compound; space group; case; functional; remark; result; measured
Pb2MgSSe2; Imm2; -; DFT-LDA; -; hole eff. mass (directional harmonic avg.) 0.213 m_e; -
NiCo3Ir; R3m; (11-20) surface plane, 7.7 Å slab; r2SCAN meta-GGA; -; "density of states within about 0.2 eV of the Fermi energy 0.904 states/eV per atom; spin polarization ratio near the Fermi energy -56.16 %; largest atomic spin magnetic moment 2.124 μ_B"; -
AlGa3N2P2; R3m; (11-20) surface plane, 8.8 Å slab; r2SCAN+SOC; -; ionization energy 5.26 eV; -
Ga6RhSr; P4/mmm; neutral vacancy on the gallium sublattice (V_{Ga}) (5-fold site), 32-atom host supercell, chemical potentials taken from the elemental phases; OFR2; doubtful: it includes the strain energy of another functional's geometry; E_f 1.33 eV; -
Mn5Si; P4/mmm; -; MACE-MPA-0 (machine-learned potential); -; "isotropic shear modulus μ (Hill approximation) 83.74 GPa; Young's modulus E in the Hill approximation 215.7 GPa; elastic stiffness constant C11 214.7 GPa; elastic stiffness constant C12 140.9 GPa; elastic stiffness constant C13 144.1 GPa; elastic stiffness constant C33 240.3 GPa"; -
NiK2Br5; P4/mmm; substitutional sulfur impurity at the bromine site (S_{Br}) (5-fold site), 1/20 substitution; r2SCAN meta-GGA; doubtful; "lattice parameter a 7.129 Å; length of lattice vector c 5.046 Å"; -
Ru5MoW2Ta2; P2/m; neutral molybdenum-on-ruthenium antisite defect (Mo_{Ru}) (next to 6 Ru, 4 Ta and 4 W), 30-atom host supercell, chemical potentials taken from the elemental phases; MACE-MPA-0 (machine-learned potential); -; E_f 0.61 eV; -
La3Rh2Pt7; C2/m; neutral Xe interstitial, 36-atom cell, from the pure elements; GGA-PBEsol; -; E_f 7.42 eV; -
Sr2AsI; -; thin (11-20)-oriented layer, roughly 9 angstroms thick, using the ordered phase's crystallographic axes, outermost arsenic atoms replaced by nitrogen; BEEF-vdW; -; ionization energy 3.07 eV; -
Zn2Cd2Se3Te; Pm; neutral tellurium self-interstitial (Te_{i}), 32-atom supercell; CAM-B3LYP; -; "computed width of the largest electronic gap close to EF 3.970 eV; computed E_gap (HOMO-LUMO) 3.970 eV"; -
Pb3Mg2Se3TeS; Imm2; -; r2SCAN meta-GGA; -; CBM effective mass 0.27 m_e; -
SnAu4; I4/m; -; PET-OMat-S (machine-learned potential); -; "isotropic shear modulus μ (Hill approximation) 12.02 GPa; Young's modulus E in the Hill approximation 34.73 GPa; elastic stiffness constant C11 114.4 GPa; elastic stiffness constant C12 92.79 GPa; elastic stiffness constant C13 101.8 GPa; elastic stiffness constant C33 124.2 GPa"; -
BeO; Pm-3n; substitutional chlorine impurity at the oxygen site (Cl_{O}), 1/24 substitution; HSE06 hybrid DFT; -; "computed width of the largest electronic gap close to EF 6.074 eV; computed E_gap (HOMO-LUMO) 0.000 eV"; undoped BeO (adamantine): band gap 10.5 eV (300 K)
Zn2CdO3; I-4m2; (100) surface plane, 8.3 Å slab; GGA-PBEsol; -; surface energy γ 0.94 J m-2; -
RuIrCo4; Amm2; (010) surface, 3.9 Å film; r2SCAN meta-GGA; -; work function φ 4.56 eV; -
Ti3Nb2Ru5; P4/mmm; (101) surface, 6.0 Å film; r2SCAN meta-GGA; -; "⟨dNN⟩ 2.531 Å; vertical distance between the film's topmost and bottommost nuclei 5.248 Å; min. internuclear distance 2.425 Å"; -
Pt4Fe3Ti2; C2/m; (001) surface plane, 7.7 Å slab; PBEsol+DMFT; -; "max. long-lived d moment (PM state) 2.707 μ_B; max. d-shell μ_inst 2.841 μ_B"; -
Pd2ScMg2; P-3m1; (0001) surface plane, 11.0 Å slab; r2SCAN+SOC; doubtful: it includes the strain energy of another functional's geometry; surface energy γ 0.82 J m-2; -
AlB2; P6/mmm; substitutional gold impurity at the aluminum site (Au_{Al}), dopant: Au, 12.5%; GGA-PBEsol; -; density of states within about 0.4 eV of the Fermi energy 0.153 states/eV per atom; -
HgTlCl3; Pnma; (010) surface plane, 8.6 Å slab; SevenNet-l3i5 (machine-learned potential); -; surface energy γ 0.07 J m-2; -
Pb2CsF5; I4/mmm; neutral oxygen in an interstitial position (O_{i}), 32-atom supercell; HSE06 hybrid DFT; -; "computed width of the largest electronic gap close to EF 3.226 eV; computed E_gap (HOMO-LUMO) 3.226 eV"; -
Cu2LaF6; C2/m; (110) surface plane, 11.1 Å slab; WC; -; computed VBM–CBM gap 0.00 eV; -
K2NiF4-type CoK2F4; -; (001) surface plane, 6.5 Å slab; GGA-PBEsol; -; work function φ 2.61 eV; -
InGaAlSb3; Amm2; Zn substituting for Al, 1 in 4; r2SCAN meta-GGA; -; substitution energy 0.07 eV; -